{"formula": "weberite Na2NiFeF7", "xc": "HSE06 hybrid DFT", "theoretical least direct gap [eV]": 3.78}
{"formula": "tetragonal Cs3Mg2Br7", "sg": "I4/mmm, no. 139", "xc": "HSE06 hybrid DFT", "theoretical least direct gap [eV]": 4.72, "theoretical band gap with spin-orbit coupling [eV]": 4.38}
{"formula": "rhombohedral NpBr2F", "sg": "R3m, no. 160", "xc": "HSE06 hybrid DFT", "theoretical least direct gap [eV]": 3.37}
{"formula": "orthorhombic CsMg3ZnAs3", "sg": "Pmm2, no. 25", "xc": "HSE06 hybrid DFT", "theoretical least direct gap [eV]": 1.82, "theoretical band gap with spin-orbit coupling [eV]": 1.60}
{"formula": "monoclinic Fe3OF7", "sg": "Cc, no. 9", "xc": "r²SCAN+U", "theoretical least direct gap [eV]": 2.86}
{"formula": "triclinic C10H18CaO5", "sg": "P-1, no. 2", "xc": "HSE06 hybrid DFT", "theoretical least direct gap [eV]": 7.03, "theoretical band gap with spin-orbit coupling [eV]": 6.99}
{"formula": "triclinic Sr5Ca3Mn3Ti5O24", "sg": "P1, no. 1", "xc": "HSE06 hybrid DFT", "theoretical least direct gap [eV]": 2.26}
{"formula": "triclinic C17H15NO3", "sg": "P-1, no. 2", "xc": "HSE06 hybrid DFT", "theoretical least direct gap [eV]": 3.29, "theoretical band gap with spin-orbit coupling [eV]": 3.14}
{"formula": "monoclinic Cs2Hg(NO3)2", "sg": "C2/m, no. 12", "xc": "HSE06 hybrid DFT", "theoretical least direct gap [eV]": 4.48, "theoretical band gap with spin-orbit coupling [eV]": 4.19, "theoretical least direct gap with spin-orbit coupling [eV]": 4.46}
{"formula": "PrEr3S6", "sg": "P21/m", "xc": "HSE06 hybrid DFT", "remark": "4f levels left out", "theoretical least direct gap [eV]": 1.78}
{"formula": "tetragonal Mn2HfS4", "sg": "P4_122, no. 91", "xc": "r2SCAN meta-GGA", "theoretical least direct gap [eV]": 0.95, "theoretical band gap with spin-orbit coupling [eV]": 0.54}
{"formula": "tetragonal PtSnO4", "sg": "I4_1md, no. 109", "xc": "HSE06 hybrid DFT", "theoretical least direct gap [eV]": 2.65, "theoretical band gap with spin-orbit coupling [eV]": 2.64, "theoretical least direct gap with spin-orbit coupling [eV]": 2.73}
{"formula": "orthorhombic SrHo2S4", "sg": "Pnma, no. 62", "xc": "HSE06 hybrid DFT", "remark": "4f levels left out", "theoretical least direct gap [eV]": 2.70}
{"formula": "TiO2(B)", "sg": "C2/m", "xc": "HSE06 hybrid DFT", "theoretical least direct gap [eV]": 4.58, "theoretical band gap with spin-orbit coupling [eV]": 4.38, "observed": "band gap = 3.0 eV (TiO2 (B), n-type); TiO2 (anatase, I41/amd): smallest direct gap = 3.5 eV"}
{"formula": "C2H2BClF3N", "sg": "P-1", "xc": "HSE06 hybrid DFT", "theoretical least direct gap [eV]": 6.26, "theoretical band gap with spin-orbit coupling [eV]": 6.26}
{"formula": "Bi3InTa4O16", "sg": "P1", "xc": "HSE06 hybrid DFT", "theoretical least direct gap [eV]": 4.31, "theoretical band gap with spin-orbit coupling [eV]": 3.85, "theoretical least direct gap with spin-orbit coupling [eV]": 3.93}